Simulation summary

Crystal  Symmetry  Theory  Computed energy gap [eV]  experiment
SnNH  P213  vdW-DF3-opt2  1.62  -
Si3O4F4  I4/mcm  DD-r²SCANH  12.08  -
gadolinium oxyfluoride (GdOF)  P63/m  r²SCAN  4.55  -
Ba3CaAu2Bi2  P42/mcm  r²SCAN+rVV10  0.70  -
Mn5As2Te2  P-3m1  HSE  1.12  -
ZrOCl2  P63/mmc  HSE  3.83  -
LaNi6Si2  Cmcm  r²SCAN  0.00  -
ε-bismuth trioxide  -  HSE  3.26  Bi2O3 (phase not stated): band gap 2.8 eV (300 K, direct)
Be3H4F2  C2  HSE  6.41  -
HgTlSi7As  R3m  HSE  0.47  -
NaPb2IO6  Fm-3m  HSE  4.27  -
TlSbO3  I213  G0W0 with spin-orbit coupling  4.03  -